Relaxed structures from a DFT study of these cases:
- a parallel bilayer of GaS in AbbA BccB stacking; under a vertical pressure of 2 GPa, sites lettered from the bottom, anions in capitals
- a parallel bilayer of GaS midway between AbbA BccB and AbbA CaaC stacking; under a vertical pressure of 2 GPa, sites lettered from the bottom, anions in capitals
- a parallel bilayer of GaS in AbbA AbbA stacking; under a vertical pressure of 2 GPa, sites lettered from the bottom, anions in capitals
- a parallel bilayer of GaS sliding from AbbA BccB to AbbA CaaC stacking; under a vertical pressure of 2 GPa, sites lettered from the bottom, anions in capitals
- a parallel bilayer of GaS with its upper layer shifted 1/6 of the cell's long diagonal from AbbA AbbA stacking; under a vertical pressure of 2 GPa, sites lettered from the bottom, anions in capitals
- a parallel bilayer of GaS with its upper layer shifted 5/12 of the cell's long diagonal from AbbA AbbA stacking; under a vertical pressure of 2 GPa, sites lettered from the bottom, anions in capitals

They can include metastable forms, forms that only their symmetry keeps from distorting, and reference structures, such as a clean host or a free molecule. Many lattices were held, and may come from another functional.

A free-standing sheet (4 Ga and 4 S atoms), relaxed in r2SCAN+rVV10 under a vertical pressure of 2 GPa:
8
Lattice="3.0972 -1.7882 0 3.0972 1.7882 0 0 0 27" pbc="T T F"
S 0 0 7.202
Ga 2.065 0 8.265
Ga 2.065 0 10.685
S 0 0 11.751
S 0 0 15.249
Ga 2.065 0 16.315
Ga 2.065 0 18.735
S 0 0 19.798

A free-standing sheet (4 Ga and 4 S atoms), relaxed in r2SCAN+rVV10 with the layers' lateral shift held under a vertical pressure of 2 GPa:
8
Lattice="3.0972 -1.7882 0 3.0972 1.7882 0 0 0 27" pbc="T T F"
S 0.025 0 7.332
Ga 2.09 0 8.395
Ga 2.043 0 10.815
S 6.166 0 11.88
S 1.059 0 15.12
Ga 3.116 0 16.185
Ga 3.075 0 18.605
S 1.009 0 19.668

A free-standing sheet (4 Ga and 4 S atoms), relaxed in r2SCAN+rVV10 under a vertical pressure of 2 GPa:
8
Lattice="3.0972 -1.7882 0 3.0972 1.7882 0 0 0 27" pbc="T T F"
S 0 0 7.492
Ga 2.065 0 8.555
Ga 2.065 0 10.975
S 0 0 12.039
S 2.065 0 14.962
Ga 4.13 0 16.024
Ga 4.13 0 18.445
S 2.065 0 19.507

A free-standing sheet (4 Ga and 4 S atoms), relaxed in r2SCAN+rVV10 with the layers' lateral shift held under a vertical pressure of 2 GPa:
8
Lattice="3.0972 -1.7882 0 3.0972 1.7882 0 0 0 27" pbc="T T F"
S 6.184 0 7.465
Ga 2.054 0 8.528
Ga 2.075 0 10.948
S 0.011 0 12.012
S 2.572 0 14.989
Ga 4.641 0 16.052
Ga 4.653 0 18.472
S 2.588 0 19.535

A free-standing sheet (4 Ga and 4 S atoms), relaxed in r2SCAN+rVV10 with the layers' lateral shift held under a vertical pressure of 2 GPa:
8
Lattice="3.0972 -1.7882 0 3.0972 1.7882 0 0 0 27" pbc="T T F"
S 6.192 0 7.442
Ga 2.062 0 8.504
Ga 2.068 0 10.924
S 0.001 0 11.988
S 3.098 0 15.012
Ga 5.166 0 16.076
Ga 5.16 0 18.496
S 3.095 0 19.558

A free-standing sheet (4 Ga and 4 S atoms), relaxed in rev-vdW-DF2 under a vertical pressure of 2 GPa:
8
Lattice="3.1181 -1.8002 0 3.1181 1.8002 0 0 0 27" pbc="T T F"
S 0 0 7.187
Ga 2.079 0 8.264
Ga 2.079 0 10.698
S 0 0 11.78
S 0 0 15.22
Ga 2.079 0 16.302
Ga 2.079 0 18.736
S 0 0 19.813

A free-standing sheet (4 Ga and 4 S atoms), relaxed in rev-vdW-DF2 with the layers' lateral shift held under a vertical pressure of 2 GPa:
8
Lattice="3.1181 -1.8002 0 3.1181 1.8002 0 0 0 27" pbc="T T F"
S 0.029 0 7.317
Ga 2.108 0 8.394
Ga 2.053 0 10.828
S 6.203 0 11.91
S 1.07 0 15.09
Ga 3.14 0 16.172
Ga 3.092 0 18.606
S 1.013 0 19.683

A free-standing sheet (4 Ga and 4 S atoms), relaxed in rev-vdW-DF2 under a vertical pressure of 2 GPa:
8
Lattice="3.1181 -1.8002 0 3.1181 1.8002 0 0 0 27" pbc="T T F"
S 0 0 7.481
Ga 2.079 0 8.559
Ga 2.079 0 10.993
S 0 0 12.074
S 2.079 0 14.927
Ga 4.157 0 16.007
Ga 4.157 0 18.441
S 2.079 0 19.518

A free-standing sheet (4 Ga and 4 S atoms), relaxed in rev-vdW-DF2 with the layers' lateral shift held under a vertical pressure of 2 GPa:
8
Lattice="3.1181 -1.8002 0 3.1181 1.8002 0 0 0 27" pbc="T T F"
S 6.223 0 7.454
Ga 2.065 0 8.531
Ga 2.092 0 10.965
S 0.014 0 12.046
S 2.587 0 14.955
Ga 4.671 0 16.035
Ga 4.686 0 18.468
S 2.607 0 19.546

A free-standing sheet (4 Ga and 4 S atoms), relaxed in rev-vdW-DF2 with the layers' lateral shift held under a vertical pressure of 2 GPa:
8
Lattice="3.1181 -1.8002 0 3.1181 1.8002 0 0 0 27" pbc="T T F"
S 6.233 0 7.427
Ga 2.075 0 8.504
Ga 2.083 0 10.938
S 0.002 0 12.02
S 3.12 0 14.98
Ga 5.201 0 16.062
Ga 5.193 0 18.496
S 3.115 0 19.573

A free-standing sheet (4 Ga and 4 S atoms), relaxed in optB86b-vdW under a vertical pressure of 2 GPa:
8
Lattice="3.1107 -1.796 0 3.1107 1.796 0 0 0 27" pbc="T T F"
S 0 0 7.184
Ga 2.074 0 8.264
Ga 2.074 0 10.695
S 0 0 11.78
S 0 0 15.22
Ga 2.074 0 16.305
Ga 2.074 0 18.736
S 0 0 19.816

A free-standing sheet (4 Ga and 4 S atoms), relaxed in optB86b-vdW with the layers' lateral shift held under a vertical pressure of 2 GPa:
8
Lattice="3.1107 -1.796 0 3.1107 1.796 0 0 0 27" pbc="T T F"
S 0.03 0 7.315
Ga 2.103 0 8.396
Ga 2.048 0 10.826
S 6.188 0 11.911
S 1.069 0 15.089
Ga 3.133 0 16.174
Ga 3.084 0 18.604
S 1.009 0 19.685

A free-standing sheet (4 Ga and 4 S atoms), relaxed in optB86b-vdW under a vertical pressure of 2 GPa:
8
Lattice="3.1107 -1.796 0 3.1107 1.796 0 0 0 27" pbc="T T F"
S 0 0 7.477
Ga 2.074 0 8.558
Ga 2.074 0 10.988
S 0 0 12.072
S 2.074 0 14.929
Ga 4.148 0 16.012
Ga 4.148 0 18.442
S 2.074 0 19.522

A free-standing sheet (4 Ga and 4 S atoms), relaxed in optB86b-vdW with the layers' lateral shift held under a vertical pressure of 2 GPa:
8
Lattice="3.1107 -1.796 0 3.1107 1.796 0 0 0 27" pbc="T T F"
S 6.208 0 7.451
Ga 2.06 0 8.531
Ga 2.087 0 10.961
S 0.014 0 12.045
S 2.581 0 14.956
Ga 4.66 0 16.039
Ga 4.675 0 18.469
S 2.601 0 19.549

A free-standing sheet (4 Ga and 4 S atoms), relaxed in optB86b-vdW with the layers' lateral shift held under a vertical pressure of 2 GPa:
8
Lattice="3.1107 -1.796 0 3.1107 1.796 0 0 0 27" pbc="T T F"
S 6.218 0 7.424
Ga 2.07 0 8.505
Ga 2.078 0 10.935
S 0.002 0 12.019
S 3.113 0 14.981
Ga 5.189 0 16.065
Ga 5.181 0 18.495
S 3.108 0 19.576

A free-standing sheet (4 Ga and 4 S atoms), relaxed in LDA under a vertical pressure of 2 GPa:
8
Lattice="3.059 -1.7661 0 3.059 1.7661 0 0 0 27" pbc="T T F"
S 0 0 7.268
Ga 2.039 0 8.336
Ga 2.039 0 10.729
S 0 0 11.803
S 0 0 15.197
Ga 2.039 0 16.271
Ga 2.039 0 18.664
S 0 0 19.732

A free-standing sheet (4 Ga and 4 S atoms), relaxed in LDA with the layers' lateral shift held under a vertical pressure of 2 GPa:
8
Lattice="3.059 -1.7661 0 3.059 1.7661 0 0 0 27" pbc="T T F"
S 0.025 0 7.403
Ga 2.064 0 8.472
Ga 2.018 0 10.864
S 6.09 0 11.938
S 1.045 0 15.062
Ga 3.077 0 16.136
Ga 3.037 0 18.528
S 0.998 0 19.597

A free-standing sheet (4 Ga and 4 S atoms), relaxed in LDA under a vertical pressure of 2 GPa:
8
Lattice="3.059 -1.7661 0 3.059 1.7661 0 0 0 27" pbc="T T F"
S 0 0 7.587
Ga 2.039 0 8.656
Ga 2.039 0 11.049
S 0 0 12.122
S 2.039 0 14.879
Ga 4.079 0 15.951
Ga 4.079 0 18.343
S 2.039 0 19.412

A free-standing sheet (4 Ga and 4 S atoms), relaxed in LDA with the layers' lateral shift held under a vertical pressure of 2 GPa:
8
Lattice="3.059 -1.7661 0 3.059 1.7661 0 0 0 27" pbc="T T F"
S 6.105 0 7.553
Ga 2.027 0 8.622
Ga 2.051 0 11.014
S 0.013 0 12.088
S 2.539 0 14.912
Ga 4.584 0 15.985
Ga 4.596 0 18.378
S 2.557 0 19.447

A free-standing sheet (4 Ga and 4 S atoms), relaxed in LDA with the layers' lateral shift held under a vertical pressure of 2 GPa:
8
Lattice="3.059 -1.7661 0 3.059 1.7661 0 0 0 27" pbc="T T F"
S 6.115 0 7.528
Ga 2.036 0 8.597
Ga 2.044 0 10.99
S 0.002 0 12.063
S 3.061 0 14.937
Ga 5.103 0 16.01
Ga 5.095 0 18.403
S 3.056 0 19.472

A free-standing sheet (4 Ga and 4 S atoms), relaxed in r2SCAN+rVV10 with the layers' lateral shift held under a vertical pressure of 2 GPa:
8
Lattice="3.0972 -1.7882 0 3.0972 1.7882 0 0 0 27" pbc="T T F"
S 3.095 1.764 7.402
Ga 2.063 -0.023 8.465
Ga 2.068 0.021 10.885
S 3.098 -1.761 11.949
S 3.098 0.42 15.051
Ga 5.165 0.426 16.115
Ga 5.16 0.471 18.535
S 3.095 0.471 19.598
